formula; system; theory; remark; result
amorphous In-Ga-Zn-O (In:Ga:Zn = 1:1:2); "O atom (bonded to 2 In and 2 Zn; 3.68 Å from the defect) at interstitial H (charge +1; as a hydroxyl; nearest metals Zn at 2.3 Å, In at 2.6 Å, In at 2.8 Å, Ga at 2.8 Å and Zn at 3.3 Å)"; r²SCAN; "such values missed their lab check; a learned potential made the glass"; "¹⁷O QCC (C_Q) -2.42 MHz; asymmetry parameter of the nuclear quadrupole interaction 0.35"
amorphous In-Ga-Zn-O (In:Ga:Zn = 4:2:3); "O atom (bonded to 2 In and 2 Zn; 2.53 Å from the defect) at an O vacancy holding one H (charge -1; as H on metal; the missing O was bonded to 3 In; nearest metals In at 1.4 Å, In at 2.1 Å, In at 2.3 Å, Zn at 2.9 Å and Zn at 3.3 Å)"; HSE06 on r2SCAN geometries; "such values missed their lab check; a learned potential made the glass; it may ionize in a larger cell; metals trap two of the electrons, and in HSE06 such forms are almost never as stable as charge +1"; ¹⁷O QCC (C_Q) 2.57 MHz
underdense amorphous InGaZnO4 of density 4.75 g/cm³; "O atom (bonded to 1 In, 1 Ga and 1 Zn; 3.22 Å from the defect) at an O vacancy holding one H (charge -1; as H on metal; the missing O was bonded to 1 In and 2 Ga; nearest metals Ga at 1.6 Å, Ga at 1.8 Å, In at 2.3 Å, Zn at 3.2 Å and Zn at 3.2 Å)"; r²SCAN; "such values missed their lab check; a learned potential made the glass; metals trap two of the electrons, and in HSE06 such forms are almost never as stable as charge +1"; "¹⁷O QCC (C_Q) 4.94 MHz; asymmetry parameter of the nuclear quadrupole interaction 0.26"
amorphous In-Ga-Zn-O (In:Ga:Zn = 3:1:2); "O atom (of a hydroxyl; neighbours Zn at 1.97 Å (which has 3 O), In at 2.15 Å (6 O), In at 2.35 Å (5 O); H at 1.024 Å; 1.02 Å from the defect) at an O vacancy holding two H (charge +2; as one H on metal and a hydroxyl; the missing O was bonded to 1 In, 1 Ga and 2 Zn; nearest metals Zn at 1.7 Å, Ga at 2.0 Å, Zn at 2.1 Å, In at 3.0 Å and Ga at 3.4 Å)"; r²SCAN; "such values missed their lab check; a learned potential made the glass; includes a lasting rearrangement of the glass"; "¹⁷O QCC (C_Q) -3.10 MHz; asymmetry parameter of the nuclear quadrupole interaction 0.60"